nitrogen-containing SiO₂ on the ±(0001) surfaces of 4H-SiC, interstitial H (charge +1; 4.5 Å into the 4H-SiC from the interface at the Si face (0001) of 4H-SiC; nearest its centre are H at 0.0 Å, C at 1.1 Å and Si at 1.8 Å) in a stack | PBEsol on HSE06 geometries (remark: atoms' shifts narrowly missed their lab check; one small model of the interface) | initial-state C 1s binding energy shift due to the defect, for a single atom 1.1 Å from the defect centre: 1.64 eV | initial-state Si 2p binding energy shift due to the defect, for a single atom 1.8 Å from the defect centre: 1.15 eV | defect-induced Si 2p XPS binding energy shift in the initial-state approximation, averaged over 2 atoms located 2.1 Å from the center of the defect: 0.59 eV | initial-state C 1s binding energy shift due to the defect, for a single atom 2.3 Å from the defect centre: 0.48 eV | defect-induced initial-state C 1s binding-energy shift for one atom 2.4 Å from the defect center (lower-valued of 2 site types at that distance): 0.47 eV | defect-induced ΔEB(C 1s) (initial state, one atom 2.4 Å from the defect center, higher of 2 distinct values there): 0.58 eV